DFT results

- LiAuGa2 in Fm-3m, no. 225, (1 1 1) surface: r2SCAN workfunction 3.64 eV
- Sr2CaGa8 in Immm, no. 71, (1 0 3) surface: r2SCAN workfunction 3.10 eV